Simulation summary

Ti4AuC2S (P-6m2)
functional: r²SCAN
electron occupation of the 3p subshell per sulfur atom: 4.6
occupied S 3p band center relative to the Fermi level: -5.13 eV

Na3RaAs2 (Immm)
functional: r²SCAN+rVV10
electron occupation of the 4s subshell per arsenic atom: 1.8
barycentre of the filled part of the As 4s band referenced to the valence band edge Ev: -9.21 eV
electron occupation of the 4p subshell per arsenic atom: 4.6
barycentre of the filled part of the As 4p band referenced to the valence band edge Ev: -1.23 eV

C16H12BClN2 (P21)
functional: r²SCAN+rVV10
electron occupation of the 2p subshell per carbon atom: 2.7
barycentre of the filled part of the C 2p band referenced to the valence band edge Ev: -5.69 eV
electron occupation of the 1s subshell per hydrogen atom: 0.6
barycentre of the filled part of the H 1s band referenced to the valence band edge Ev: -6.98 eV
electron occupation of the 2p subshell per boron atom: 1.5
barycentre of the filled part of the B 2p band referenced to the valence band edge Ev: -5.72 eV

Ca3CeTh2As6 (C2/m)
functional: r²SCAN+rVV10
electron occupation of the 5d subshell per cerium atom: 2.2
electron occupation of the 4f subshell per cerium atom: 1.0
barycentre of the filled part of the Ce 4f band referenced to the valence band edge Ev: -0.57 eV
electron occupation of the 6d subshell per thorium atom: 2.5
electron occupation of the 5f subshell per thorium atom: 0.5
barycentre of the filled part of the Th 5f band referenced to the valence band edge Ev: -0.88 eV

K2EuWO4(PO4) (Ibca)
functional: r²SCAN
electron occupation of the 3p subshell per potassium atom: 6.0
barycentre of the filled part of the K 3p band referenced to the valence band edge Ev: -11.42 eV
electron occupation of the 5d subshell per europium atom: 1.1
barycentre of the filled part of the Eu 5d band referenced to the valence band edge Ev: -3.33 eV
electron occupation of the 4f subshell per europium atom: 6.2
barycentre of the filled part of the Eu 4f band referenced to the valence band edge Ev: -0.81 eV

Pr7Ni2Si5 (Pnma)
functional: r²SCAN
electron occupation of the 5d subshell per praseodymium atom: 2.2
occupied Pr 5d band center relative to the Fermi level: -1.81 eV
electron occupation of the 3d subshell per nickel atom: 8.8
occupied Ni 3d band center relative to the Fermi level: -1.94 eV
electron occupation of the 3p subshell per silicon atom: 3.1
occupied Si 3p band center relative to the Fermi level: -2.04 eV

NbFe2 (Fd-3m)
functional: r²SCAN
electron occupation of the 4d subshell per niobium atom: 4.3
occupied Nb 4d band center relative to the Fermi level: -2.25 eV
electron occupation of the 3d subshell per iron atom: 6.7
occupied Fe 3d band center relative to the Fermi level: -2.66 eV

Rb4As2Se5 (Cm)
functional: r²SCAN+rVV10
electron occupation of the 4p subshell per rubidium atom: 6.0
barycentre of the filled part of the Rb 4p band referenced to the valence band edge Ev: -10.63 eV
electron occupation of the 4s subshell per arsenic atom: 1.8
barycentre of the filled part of the As 4s band referenced to the valence band edge Ev: -10.42 eV
electron occupation of the 4p subshell per arsenic atom: 3.0
electron occupation of the 4p subshell per selenium atom: 4.8